DFT results

Compound  Symmetry  System  Theory  Remark  Result  experimental value
CaMgF₄ (calcium magnesium fluoride)  -  (001)-oriented slab, about 8 Å thick (on the ordered crystal's own axes)  HSE06  -  computed smallest direct gap 8.010 eV  -
intermetallic Ir₅CuAl₄ (110)  P4/mmm  6.3 Å film  PBEsol  -  surface energy 2.42 J m-2  -
FeCo₄Ni₃B₄ (iron cobalt nickel boride)  Amm2  -  BEEF-vdW  -  DOS within ~0.4 eV of E_F 0.924 states/eV per atom; spin polarization near E_F -38.18 %; highest spin moment of any atom 2.259 Bohr magnetons  -
intermetallic NbZnGa (100)  P4/nmm  9.2 Å film  r2SCAN  -  DOS within ~0.2 eV of E_F 0.543 states/eV per atom  -
intermetallic TaMo₇  P4/mmm  neutral V_{Mo} (site 4 of 4), 32-atom cell  r2SCAN  -  DOS within ~0.4 eV of E_F 0.556 states/eV per atom  -
intermetallic Mn₂CoAl  F4̄3m  Pt_{Al}, 1 in 8  LDA  -  highest spin moment of any atom 2.919 Bohr magnetons  -
vacancy-ordered double perovskite rubidium hexaiodopalladate(IV)  -  (111)-oriented surface, 6.4 Å film  r2SCAN  -  IP 5.78 eV  -
Y2Si2O7  P21/m  S substituting for O (site 5 of 5), 1 in 28  r2SCAN  doubtful: the cell isn't fully relaxed  computed largest energy gap near the Fermi level 5.437 eV; computed energy separation between the highest filled and lowest empty states 5.437 eV  -
CrMnAl  I4mm  -  PBEsol  -  Debye temperature from elastic wave velocities 684.7 K  -
Sn₅Ge₂Si₅  Pm  Bi_{Sn} (next to 1 Ge and 3 Sn), 1 in 10  PBEsol  -  DOS within ~0.4 eV of E_F 0.205 states/eV per atom  -
ZrRh3Zn2  P-3m1  Hf substituting for Zr, 1 in 6  mTASK  -  DOS within ~0.4 eV of E_F 0.318 states/eV per atom  -
Fr2ZnF4  I4/mmm  S substituting for F (next to 1 Zn), 1 in 20  r2SCAN+D3(BJ)  -  total magnetic moment per cell 1 Bohr magnetons; highest spin moment of any atom 0.579 Bohr magnetons  -
hexagonal Laves phase Be₂W  -  neutral Be_{W}, 36-atom cell, W-rich  PBEsol  -  E_form 2.70 eV  -
lead(II) zirconate (PbZrO₃)  Pbam  Sb_{Pb} (8-fold site), 1 in 8  r2SCAN  -  lattice parameter a 5.901 Å; unit cell dimension b 11.77 Å; unit cell dimension c 8.247 Å; average distance from the dopant site to its 8 nearest neighbors 2.815 Å; volumetric strain based on volume per atom -0.426 %  -
intermetallic Ti₄Nb₂Mo  P1̄  -  PBEsol  -  lowest zone-centre optic mode frequency (negative when imaginary) 92.82 cm^-1  -
ZrIrSi (zirconium iridium silicide)  Pnma  -  mBEEF  -  DOS within ~0.4 eV of E_F 0.502 states/eV per atom  -
Sr₂PbSnO₆ (strontium lead tin oxide)  P2₁/c  (010)-oriented surface, 11.8 Å film  PBEsol+D3(BJ)  -  conduction band minimum below the vacuum level 5.13 eV  -
Y₆GaAs₂ (yttrium gallium arsenide)  -  (101̄0)-oriented slab, about 14 Å thick (on the ordered crystal's own axes), with La for the outermost Y  PBEsol  -  average nearest-neighbor distance 2.904 Å; vertical height h between the lowest and highest atoms 12.32 Å; nearest-neighbour distance from a substitution site to the rest of the slab 2.958 Å  -
intermetallic TiVCoAl  -  (110)-oriented slab, about 8 Å thick, with Mg for the outermost Al  PBEsol+DMFT  -  max. long-lived d moment (PM state) 1.531 Bohr magnetons; largest unscreened (instantaneous) d-shell local moment 2.422 Bohr magnetons  -
Pb₂FeNbO₆ (lead iron niobium oxide)  I4/mmm  -  HSE12s  not the ground state  highest spin moment of any atom 4.295 Bohr magnetons  PbFe0.5Nb0.5O3 (alloy, rhombohedral perovskite, R3): ordered moment = 2.55 μB (polycrystal, for Fe, 4.2 K, neutron diffraction)
ordered Ba₁.₅Ca₀.₅LaNbO₆  Pm  -  HSE06  -  crystal density 5.904 g/cm^3; average nearest-neighbor distance 2.146 Å; lattice parameter a 6.064 Å; unit cell dimension b 6.038 Å; unit cell dimension c 8.510 Å; β (conventional cell) 91.42 deg  -
Sc₆Al₂O (scandium aluminum oxide)  Fm3̄m  (111)-oriented surface, 15.2 Å film  PBEsol  -  vacuum work function 3.89 eV  -
Rb₂CdF₄ (rubidium cadmium fluoride)  I4/mmm  (001)-oriented surface, 13.8 Å film  PET-MAD-S 1.6 (machine-learned potential)  -  surface energy 0.26 J m-2  -
Cs2SnHgBr6  R-3  -  r2SCAN  -  hole conductivity effective mass (directional harmonic mean) 0.445 m_e  -